DFT results

- SiSe (space group Cmc2_1, #36), ultrathin sheet, 2 layers: vdW-DF-cx IP 5.03 eV
- In8PAs6Sb (space group Cm), neutral Sb-on-As antisite (site 5 of 6), 32-atom cell: DFT-HSE06 calculated largest gap near E_F 0.257 eV, calculated energy gap between occupied and unoccupied states 0.257 eV
- TiMnIrZn, (110) thin film, about 8 Å thick, with Zr for the outermost Ti: DFT-PBEsol mean nearest-neighbour distance 2.553 angstrom, out-of-plane distance between the outermost atoms 7.365 angstrom, distance from a substituted site to the nearest host atom in the film 2.606 angstrom
- TaIrCoAl (space group R3m), Zn substituting for Al, 1 in 8: DFT-r2SCAN unit-cell edge length a 4.323 angstrom, lattice parameter c 10.60 angstrom, ⟨d⟩ from the doped site to its 8 NNs 2.669 angstrom, change in cell volume per atom -0.105 %
- BaPd2Au(10-10) surface (space group R-3m, #166), 8.0 Å film: DFT (LDA) average DOS within approximately ±0.2 eV of the Fermi level 0.488 states/eV per atom
- YZrCo2(110) surface (space group P4/mmm, #123), 9.0 Å film: DFT (LDA) average DOS within approximately ±0.2 eV of the Fermi level 0.872 states/eV per atom
- Zr2TaRh (space group P4/mmm, #123), substitutional tin impurity at the tantalum site, 1 in 8: DFT-HSE06 (remark: doubtful: it includes the strain energy of another functional's geometry) energy of substitution -0.97 eV
- Sc6Al2N (space group Fm-3m), neutral H interstitial, 36-atom cell: DFT-HSE06 average DOS within approximately ±0.4 eV of the Fermi level 0.689 states/eV per atom
- TiSi5C6 (space group R3, #146), substitutional niobium impurity at the titanium site, 1 in 4: AM05 calculated largest gap near E_F 1.290 eV, calculated energy gap between occupied and unoccupied states 0.000 eV
- Pt2In3 (space group P-3m1, #164), substitutional gold impurity at the platinum site, 1 in 18: DFT-PBEsol energy of substitution 0.80 eV
- Hg3S2Te (space group Cc, #9): DFT-r2SCAN unit-cell edge length a 7.517 angstrom, b-axis lattice constant 13.07 angstrom, lattice parameter c 7.514 angstrom, calculated density 7.566 g/cm³, mean nearest-neighbour distance 2.610 angstrom, ∠(a, c) of the conventional cell 109.3 °
- Ru6IrAg (space group P4/mmm, #123), neutral antisite iridium on the silver sublattice, 32-atom cell, from the pure elements: DFT-HSE06 (remark: doubtful: it includes the strain energy of another functional's geometry) ΔE_f -2.70 eV
- Co2Cu2Ag3Al (space group P4mm, #99): MACE-MPA-0 (machine-learned potential) formation enthalpy 0.11 eV/atom
- RbIF, (101) thin film, about 8 Å thick (on the ordered crystal's own axes), with Cs for the outermost Rb: DFT-r2SCAN IP 4.17 eV
- Pt2PdCu3 (space group P4/mmm, #123): DFT-PBEsol cell volume per atom 13.2 Å³ per atom
- Mg2VRh5B2 (space group P4/mbm, #127), substitutional titanium impurity at the vanadium site, 1 in 4: DFT-r2SCAN average DOS within approximately ±0.4 eV of the Fermi level 0.309 states/eV per atom, near-E_F spin polarization 16.88 %, largest atomic spin magnetic moment 0.765 Bohr magnetons